With TPSS, we obtain for BaPdBN (P4/nmm) a density of electronic states g(E) within roughly 0.2 eV on either side of the Fermi level of 0.147 states/eV per atom.
With SCAN, we obtain for Sn₂TiS₃Te₃ (No. 156) (remark: doubtful) a density of electronic states g(E) within roughly 0.2 eV on either side of the Fermi level of 0.325 states/eV per atom.
With WC, we obtain for Pd₅Sn intermetallic (No. 12) a density of electronic states g(E) within roughly 0.2 eV on either side of the Fermi level of 0.623 states/eV per atom.
Calculations on Hf2SnS4Te2 (P3m1) with DFT-r2SCAN yield a density of electronic states g(E) within roughly 0.2 eV on either side of the Fermi level of 0.186 states/eV per atom.
Calculations on MgMnPd₆ intermetallic (No. 107) with DFT-r2SCAN yield a density of electronic states g(E) within roughly 0.2 eV on either side of the Fermi level of 0.785 states/eV per atom, a spin polarization near EF of -21.52 % and a largest single-site spin moment (m_max) of 4.179 μ_B.
With BLYP, we obtain for Ir₅Ni intermetallic (No. 38) (at a pressure of 2 GPa) a density of electronic states g(E) within roughly 0.2 eV on either side of the Fermi level of 1.349 states/eV per atom.
With rVV10, we obtain for tungsten titanium molybdenum sulfide (WTiMoS₆) (No. 156) a density of electronic states g(E) within roughly 0.2 eV on either side of the Fermi level of 0.218 states/eV per atom.
Calculations on Y₄AuAsSe₂ (No. 10) (uniaxially strained by +1.6% along [010]) with OFR2 yield a density of electronic states g(E) within roughly 0.2 eV on either side of the Fermi level of 0.585 states/eV per atom.
With DFT (LDA), we obtain for calcium chromium oxide (CaCrO₂) (No. 123) (remark: not the ground state) a density of electronic states g(E) within roughly 0.2 eV on either side of the Fermi level of 0.776 states/eV per atom, a Fermi-surface average of vF of 2.184 10⁵ m/s and a largest single-site spin moment (m_max) of 2.409 μ_B.
With DFT (LDA), we obtain for manganese vanadium selenide (MnVSe₃) (No. 11) a density of electronic states g(E) within roughly 0.2 eV on either side of the Fermi level of 0.719 states/eV per atom and a largest single-site spin moment (m_max) of 3.279 μ_B.
Calculations on PdNiInSn intermetallic (No. 99) (fixed PdNiInBi cell) with DFT-HSE06 yield a density of electronic states g(E) within roughly 0.2 eV on either side of the Fermi level of 0.288 states/eV per atom and a Fermi-surface average of vF of 9.205 10⁵ m/s.
With optB86b-vdW, we obtain for Ta3TiC2Pb2 (P3m1) a density of electronic states g(E) within roughly 0.2 eV on either side of the Fermi level of 0.459 states/eV per atom.
Calculations on gallium cobalt fluoride (GaCoF₆) (No. 148) with WC yield a density of electronic states g(E) within roughly 0.2 eV on either side of the Fermi level of 0.706 states/eV per atom, a spin polarization near EF of -100 % and a largest single-site spin moment (m_max) of 3.116 μ_B.
Calculations on Zr2MnIr2NiAl2 (P-4m2) with DFT-PBEsol yield a density of electronic states g(E) within roughly 0.2 eV on either side of the Fermi level of 0.538 states/eV per atom, a Voigt–Reuss–Hill shear modulus of 76.52 GPa, a Young's modulus (Voigt–Reuss–Hill average) of 203.6 GPa, an elastic constant C11 of 314.1 GPa, an elastic constant C12 of 124.3 GPa and an elastic constant C13 of 162.3 GPa.
Calculations on scandium gallium aluminum phosphide (ScGaAl₂P₄) (No. 12) with DFT-r2SCAN yield a density of electronic states g(E) within roughly 0.2 eV on either side of the Fermi level of 0.252 states/eV per atom.
Calculations on Ca₂LaPt₂PdGa₃ (No. 38) with DFT-PBEsol yield a density of electronic states g(E) within roughly 0.2 eV on either side of the Fermi level of 0.512 states/eV per atom.
With MS-B86bl, we obtain for niobium phosphide (NbP₂) (No. 191) a density of electronic states g(E) within roughly 0.2 eV on either side of the Fermi level of 0.677 states/eV per atom and a Fermi-surface average of vF of 6.275 10⁵ m/s.
With AM05, we obtain for titanium boride (TiB) (No. 62) (uniaxially strained by +4.5% along [100]) a density of electronic states g(E) within roughly 0.2 eV on either side of the Fermi level of 0.516 states/eV per atom.
Calculations on ZrTi3Si3Ge (Pm) (+3.6% shear strain between [100] and [010]) with LAK yield a density of electronic states g(E) within roughly 0.2 eV on either side of the Fermi level of 0.351 states/eV per atom.
Calculations on MnFe₅Pd₂ intermetallic (No. 47) with r²SCAN-L yield a density of electronic states g(E) within roughly 0.2 eV on either side of the Fermi level of 0.708 states/eV per atom, a spin polarization near EF of -61.79 % and a largest single-site spin moment (m_max) of 3.711 μ_B.
With vdW-DF, we obtain for La₃RuGa intermetallic (No. 69) a density of electronic states g(E) within roughly 0.2 eV on either side of the Fermi level of 0.765 states/eV per atom.
With rev-vdW-DF2+SOC, we obtain for Mn₅FeCo₄ intermetallic (No. 123) a density of electronic states g(E) within roughly 0.2 eV on either side of the Fermi level of 0.949 states/eV per atom, a largest single-site spin moment (m_max) of 2.723 μ_B and a max. abs. orbital moment on a single atom of 0.046 μ_B.
Calculations on CoRu₂Pd intermetallic (No. 123) with DFT-r2SCAN yield a density of electronic states g(E) within roughly 0.2 eV on either side of the Fermi level of 1.125 states/eV per atom, a Fermi-surface average of vF of 3.741 10⁵ m/s, a spin polarization near EF of -2.82 % and a largest single-site spin moment (m_max) of 1.595 μ_B.
With DFT-PBEsol, we obtain for Ta₇W intermetallic (No. 65) (+2% [100] uniaxial strain, lateral dimensions fixed) a density of electronic states g(E) within roughly 0.2 eV on either side of the Fermi level of 1.206 states/eV per atom, a strain energy of 6.216 meV per atom and a stress along the uniaxial loading direction (positive for tension) of 5.683 GPa.
Calculations on Co3CuO (Pm-3m) with PBEsol+SOC yield a density of electronic states g(E) within roughly 0.2 eV on either side of the Fermi level of 1.276 states/eV per atom, a largest single-site spin moment (m_max) of 1.273 μ_B and a max. abs. orbital moment on a single atom of 0.107 μ_B.
Calculations on Ni2Ag2Sn3 (Amm2) with vdW-DF2 yield a density of electronic states g(E) within roughly 0.2 eV on either side of the Fermi level of 0.644 states/eV per atom.
With WC, we obtain for CrB-type YSi (No. 63) (sheared by +2.25% between the [001] and [010] axes) a density of electronic states g(E) within roughly 0.2 eV on either side of the Fermi level of 0.545 states/eV per atom and a Fermi-surface average of vF of 4.181 10⁵ m/s.
Calculations on Pd5In (Cmmm) (+3.6% shear strain between [010] and [100]) with optPBE-vdW yield a density of electronic states g(E) within roughly 0.2 eV on either side of the Fermi level of 0.897 states/eV per atom.
With DFT-HSE06, we obtain for molybdenum chromium aluminum carbide (MoCr₃Al₂C₂) (No. 156) (+1% equibiaxial strain in (101̄0)) a density of electronic states g(E) within roughly 0.2 eV on either side of the Fermi level of 0.337 states/eV per atom, a strain energy of 3.176 meV per atom and a mean in-plane stress (negative in compression) of 4.581 GPa.
With AM05, we obtain for ordered Hf₀.₅Ti₀.₅MoSi₂ (No. 25) (at a pressure of 6 GPa) a density of electronic states g(E) within roughly 0.2 eV on either side of the Fermi level of 0.438 states/eV per atom.
With r²SCAN+SOC, we obtain for MnNi6Ga (P4/mmm) a density of electronic states g(E) within roughly 0.2 eV on either side of the Fermi level of 0.572 states/eV per atom, a largest single-site spin moment (m_max) of 3.536 μ_B and a max. abs. orbital moment on a single atom of 0.029 μ_B.
With r²SCAN-L, we obtain for Au5Zn3 (P4/mmm) a density of electronic states g(E) within roughly 0.2 eV on either side of the Fermi level of 0.241 states/eV per atom.